First-principles data

Q: What does HISS + one-dimensional multiphonon theory with HSE06 coupling give for a Pt–Al defect pair (Pt(Si)–Al(Si)) in diamond cubic elemental silicon (space group Fd-3m) (total magnetic moment 0 μB for q = +1 and 1 μB for q = 0) (remark: from an extrapolated curve; such values missed their lab check badly, and real capture can be far faster)?
A: The direct multiphonon hole capture cross-section at 300 K, charge state 0 is 5.1e-16 cm².

Q: What does transition-state theory with Eckart tunneling on PBE0-D3(BJ)//ωB97X-D3(BJ) give for the gas-phase reaction SiHF3 + H2 → SiH2F2 + HF (remark: the same calculation in ωB97M-V missed its lab check on rates)?
A: The log10 k_HPL at 100 °C (k in cm³/molecule/s) is -45.2, the log10 k_HPL at 200 °C (k in cm³/molecule/s) is -38.1, the log10 k_HPL at 300 °C (k in cm³/molecule/s) is -33.4 and the log10 k_HPL at 400 °C (k in cm³/molecule/s) is -30.1.

Task: estimate the HSE06 on r2SCAN geometries result for a Ga atom (bonded to 4 O; 2.43 Å from the defect) at interstitial H (charge +1; as a hydroxyl; nearest metals Ga at 2.4 Å, Zn at 2.5 Å, Zn at 2.6 Å, Ga at 2.8 Å and Ga at 3.1 Å) in amorphous Ga-Zn oxide (Ga:Zn = 2:1) (remark: such values missed their lab check; a learned potential made the glass).
Answer: ⁷¹Ga quadrupole coupling C_Q (eQV_zz/h) -19.5 MHz

Q: What does r²SCAN give for the recoil ejection of O from the surface of clean monoclinic WO3(001) surface (O knocked outward at 0° to the surface normal, no atom higher, 1 O-W bond to the substrate, 1.08 nm² supercell at 0 K)?
A: The O–W bond length to the surface before the recoil is 1.69 angstrom, the pre-kick Bader charge of the kicked O is -0.68 e and the mean Bader charge on the bonded W neighbors before the kick is 2.75 e.

Task: estimate the RPBE ΔSCF on r2SCAN+rVV10 geometries result for a Si atom (bonded to 2 Si and 2 Ti of the surface) of reacted SiCl2 (split into Si (on Si and Ti) and 2 × Cl (on Ti)) on clean C54-TiSi2(001) (at a coverage of 0.64/nm²) (remark: not checked against measurements; the thin slab distorts; the surface is metastable, as it has a lower form; other products may be lower).
Answer: shift in Si 2p3/2 core ionisation energy (binding energy plus adsorbate-free surface work function) relative to silicon attached to 2 Cl in SiCl2 gas -7.07 eV

Task: estimate the r2SCAN+rVV10//rev-vdW-DF2 result for the reaction Cu(P(CH3)3)(Cp)* → Cu(cyclo[CCHCHCHCH])(P(CH3)3)* + H* on Al-terminated θ-CuAl2(001) precovered with 6.6 CH3 per nm² (1.83 nm² cell) (remark: the same calculation in rev-vdW-DF2 missed its lab check on clean surfaces' barriers; the layer rearranges into a higher form than its reference, and a lower one may exist).
Answer: transition-state level on the energy profile, with the gas-phase reactant as zero 0.59 eV

Q: What does rev-vdW-DF2 give for SiH2CH3 adsorbed on Si-terminated PtSi(011) (axes b < a < c) precovered with 6.3 Cl per nm² (1.58 nm² cell) (remark: this method missed its lab check on clean surfaces; the surface itself rearranges)?
A: The formation energy E_f with respect to gaseous CH4, SiH4 and H2 is 0.00 eV and the adsorption energy difference from the bare surface (positive if weaker) is 0.78 eV.

Task: estimate the rev-vdW-DF2 result for dissociation of adsorbed TaBr5 into TaBr4* and Br* on Al-terminated Al3Ta(110) bearing 5.0 C2H5 per nm² (1.4 nm² surface supercell) (remark: this method missed its lab check on clean surfaces' barriers; the layer rearranges into a higher form than its reference, and a lower one may exist).
Answer: transition-state energy relative to the adsorbed reactant 0.68 eV and transition-state level on the energy profile, with the gas-phase reactant as zero 0.17 eV

Q: What does PBEsol ΔSCF on r2SCAN+rVV10 geometries give for a C atom (in C8H26N4Zr; bonded to 3 H and N; one of 8 alike) of reacted Zr(NMe2)4 (turned into C8H26N4Zr (with H2 from the slab, on O)) on hydroxylated anatase TiO2(001), with 4.7 terminal OH per nm² (coverage 0.78 per nm²) (remark: its lab check passed, but had no case like this; the real surface's full reconstruction is left out; other products may be lower)?
A: The binding energy E_b of the carbon 1s level with respect to the vacuum level of the surface without adsorbates (calibrated to one measured line) is 291.12 eV.

Task: estimate the r2SCAN on r2SCAN+rVV10 geometries result for the reaction Si-O + HCl → Si-Cl + H-O of one molecule with one Si-O bond in amorphous Si44O66 (SiOₓ, x = 1.5) (cleavage of one 1.66 Å bond selected for a low-lying TS, attacked Si coordinated to 3 O and 1 Si, departing O to 2 Si, bond angle 121° at that O) (remark: barely checked against measurements; the glass is a bond-switching model; probably about 0.2 eV too low, to judge by coupled cluster on molecules; a higher saddle may lie on the way).
Answer: transition-state energy relative to the gas-phase molecule and pristine glass 0.71 eV and E_a (from the molecule's lowest state next to the bond) 0.52 eV

Q: What does r²SCAN give for a Ge-for-Hf substitution (Ge(Hf)) in hafnium(IV) silicate (space group I41/amd) (total magnetic moment 0 μB for q = 0 and 1 μB for q = -1) (remark: one charge is never the lowest (negative U); such energies were too low in their lab check)?
A: The vertical emission energy for recombination of a conduction band electron with the defect in charge state 0 is 1.17 eV, the vertical excitation energy from the defect level to the CBM, initial charge state -1 is 4.13 eV, the vertical emission energy for recombination of a valence band hole with the defect in charge state -1 is 1.86 eV and the vertical photoionization energy for hole emission from charge state 0 is 4.83 eV.

Q: What does HSE06 give for H interstitial near the Si3N4–Si(001) interface (0.4 Å inside a-Si3N4 from interface 1, coordinated by 1 N (q = +1) or 1 Si (q = -1)) (remark: one site in one model; its depth differs with its charge; this method missed its lab check)?
A: The thermodynamic transition level ε(+1/-1) relative to the Si valence band maximum is 1.03 eV, the CTL (+1/-1) depth below the Si CBM is 0.09 eV, the E(+1/-1) − E_V, with E_V of amorphous Si3N4 is 2.53 eV and the thermodynamic transition level (+1/-1), energy below the conduction band minimum of amorphous Si3N4 is 1.91 eV.

Task: estimate the ωB97X-D3(BJ) result for the transition state for the gas-phase ligand-exchange reaction AlH(C2H5)2 + SiH4 → AlH2(C2H5) + SiH3CH2CH3 (on the singlet surface).
Answer: distance between the Al and C atoms of the bond being broken 2.11 angstrom, Al–C Mayer BO (bond being broken) 0.57, distance between the Si and H atoms of the bond being broken 1.68 angstrom, Si–H Mayer BO (bond being broken) 0.44, distance between the Al and H atoms of the bond being made 1.66 angstrom and forming-bond Al-H Mayer BO 0.46

Task: estimate the r²SCAN result for a Sc-for-Zr substitution (Sc(Zr)) in hafnium zirconate (space group P-1) (alloy with an ordered atomic arrangement).
Answer: net atomic charge of Sc from Bader analysis, defect charge state +1 2.12 e and net atomic charge of Sc from Bader analysis, defect charge state -1 2.13 e

Task: estimate the r2SCAN molecular dynamics result for the recoil ejection of Cl from the surface of surface obtained by adding 1.5 Cl atoms per nm² to the bare (110) face of GaAs (single trajectory, topmost Cl bonded to 1 surface Ga atom and given 4.538 eV of kinetic energy along the outward normal, 1.35 nm² supercell, T = 0 K).
Answer: rise in potential energy 10.45 fs into the simulation 0.63 eV, rise in potential energy 22.91 fs into the simulation 1.59 eV, rise in potential energy 37.57 fs into the simulation 2.37 eV, rise in potential energy 55.09 fs into the simulation 2.97 eV, rise in potential energy 72.19 fs into the simulation 3.31 eV and rise in potential energy 99.52 fs into the simulation 3.60 eV

Task: estimate the r²SCAN result for an O atom (bonded to 2 In and 2 Ga; 2.74 Å from the defect) at interstitial H (charge +1; as a hydroxyl; nearest metals Ga at 2.4 Å, Ga at 2.6 Å, Ga at 2.6 Å, In at 2.6 Å and In at 2.9 Å) in amorphous 3:2:1 indium-gallium-zinc oxide (remark: such values missed their lab check; a learned potential made the glass).
Answer: C_Q(¹⁷O) -2.38 MHz and electric field gradient asymmetry parameter 0.40

Q: What does PBEsol on HSE06 geometries give for a Pt-for-Ga substitution (Pt(Ga)) in 3C-gallium monophosphide (charge +1, spin 1, about Cs symmetry, nucleus: P with 4 Ga at 2.35 to 2.36 Å, 5.96 Å from the atom with the most spin, mean of 2 alike) (remark: the ground state is unsure)?
A: The Voronoi atomic spin population ρ is 0.037 electrons.

Q: What does HSE06 give for La on Al's site next to interstitial O in alpha-Al2O3 (space group R-3c) (charge -1, spin 1/2, about C1 symmetry, nucleus: O with 4 Al at 1.82 to 2.02 Å, 3.9 Å from the atom with the most spin) (remark: this charge is never the stable one)?
A: The p-projected spin magnetization within the atom's PAW sphere is 0.018 electrons.

Q: What does r2SCAN+rVV10 give for the band of the wag of NH2 bonded to Al (mixed with the rock of NH2 bonded to Al; the higher in wavenumber of 2 such; 3 modes per cell) at the reacting site after the step N-H* + MoO2Cl2 → N-MoO2Cl* + HCl on AlN(10-10), with one NH2 on each top Al and one H on each top N (0.9 nm² cell) (remark: the product may have lower forms)?
A: The harmonic vibrational frequency of the band's lowest mode is 648 cm-1 and the ν̃_harm of the band's highest-wavenumber component is 681 cm-1.

Q: What does HSE06-D3(BJ)//r2SCAN+rVV10 give for the reaction Al* + PEt3(g) → Al(PEt3)* at the added Al atom (originally bonded to 5 F) on α-AlF3(01-12) with a single AlF3 ad-unit (surface unit cell of 1.92 nm²) (remark: not checked against measurements; a state may be metastable)?
A: The energy change on ligand uptake is -1.19 eV.

Task: estimate the HSE06 on r2SCAN geometries result for an O atom (bonded to 2 Ga and 1 Zn; 2.66 Å from the defect) at an O vacancy (charge 0; the missing O was bonded to 2 Ga and 1 Zn; nearest metals Ga at 1.6 Å, Zn at 1.7 Å, Ga at 2.2 Å, Ga at 2.6 Å and In at 3.3 Å) in amorphous 1:4:1 indium-gallium-zinc oxide (remark: such values missed their lab check; a learned potential made the glass).
Answer: C_Q(¹⁷O) 5.79 MHz

Q: What does r2SCAN+rVV10//rev-vdW-DF2 give for CH3CH2I(ads) → C2H5(ads) + I(ads) on Mo(110) at a PhEt precoverage of 1.7 nm⁻² (1.75 nm² cell, PhEt: ethylbenzene) (remark: the same calculation in rev-vdW-DF2 missed its lab check on clean surfaces' barriers; a structure isn't fully relaxed; the search may have missed a lower arrangement of the layer; any barrier to entering the layer is left out)?
A: The transition-state level on the energy profile, with the gas-phase reactant as zero is -1.31 eV.

Q: What does r²SCAN give for an Ir-for-N substitution (Ir(N)) in Ta4N5 (space group I4/m) (most stable of the symmetry-inequivalent sites)?
A: The Bader charge on Ir is -0.97 e, the μ(Ir) is 0 μ_B, the defect relaxation volume is 8.2 Å³, the shortest Ir-N interatomic distance is 2.47 angstrom and the shortest Ir-Ta interatomic distance is 2.52 angstrom.

Task: estimate the ωB97X-D3(BJ) result for gaseous S(OtBu)2⁻ (doublet, anion of: bis(tert-butoxo)sulfur).
Answer: zero-point energy 6.809 eV